Computed values

Within DFT (r2SCAN), Cu6Au5Zn (space group Immm) is found to have a resistivity × MFP, worst axis of 9.76 ×10⁻¹⁶ Ω m².

Within DFT (r2SCAN), orthorhombic LaRhIr2B2 (space group No. 65) is found to have a resistivity × MFP, worst axis of 25.5 ×10⁻¹⁶ Ω m².

Within DFT (r2SCAN), hexagonal ErFe4B (space group No. 191) is found to have a resistivity × MFP, worst axis of 23.6 ×10⁻¹⁶ Ω m² and a transport spin polarization P_t of 56 %.

Within DFT (r2SCAN), orthorhombic Sc3MgIn (space group No. 63) is found to have a resistivity × MFP, worst axis of 38.1 ×10⁻¹⁶ Ω m² and a transport spin polarization P_t of 1 %.

Within DFT (r2SCAN), orthorhombic CeNpN3 (space group No. 62) is found to have a resistivity × MFP, worst axis of 139 ×10⁻¹⁶ Ω m² and a transport spin polarization P_t of 100 %.

Within DFT (r2SCAN), tetragonal Sr2LaAg (space group No. 99) is found to have a resistivity × MFP, worst axis of 86.1 ×10⁻¹⁶ Ω m² and a transport spin polarization P_t of -8 %.

tetragonal Y4Ga2N (space group No. 139) was studied in DFT (r2SCAN), where its resistivity × MFP, worst axis equals 44.7 ×10⁻¹⁶ Ω m².

tetragonal YCu2F8 (space group No. 97) was studied in DFT (r2SCAN), where its resistivity × MFP, worst axis equals 82.7 ×10⁻¹⁶ Ω m² and its transport spin polarization P_t equals 100 %.

ScPdAl3 (space group Pnma) was studied in DFT (r2SCAN), where its resistivity × MFP, worst axis equals 40.3 ×10⁻¹⁶ Ω m².

orthorhombic Sc3P2 (space group No. 62) was studied in DFT (r2SCAN), where its resistivity × MFP, worst axis equals 37.3 ×10⁻¹⁶ Ω m² and its transport spin polarization P_t equals 23 %.

tetragonal RuRh2Pt (space group No. 119) was studied in DFT (r2SCAN), where its resistivity × MFP, worst axis equals 5.49 ×10⁻¹⁶ Ω m².

Within r2SCAN+rVV10, trigonal Sr2LaTe3 (space group No. 164) is found to have a resistivity × MFP, worst axis of 154 ×10⁻¹⁶ Ω m².

Y2Pt3GaAl4 (space group P-4m2) was studied in DFT (r2SCAN), where its resistivity × MFP, worst axis equals 31.4 ×10⁻¹⁶ Ω m².

hexagonal MnGa2Al6 (space group No. 189) was studied in DFT (r2SCAN), where its resistivity × MFP, worst axis equals 15.2 ×10⁻¹⁶ Ω m² and its transport spin polarization P_t equals 36 %.

orthorhombic LaMgB (space group No. 63) was studied in DFT (r2SCAN), where its resistivity × MFP, worst axis equals 27.3 ×10⁻¹⁶ Ω m².

Zr2TaRh3 (space group Immm) was studied in DFT (r2SCAN), where its resistivity × MFP, worst axis equals 48.9 ×10⁻¹⁶ Ω m².